Computed values

1. CoSiTi [Pnma], -1.5% uniaxial deformation along [010]: PET-MAD-S 1.6 (machine-learned potential) volume per atom 12.7 Å^3/atom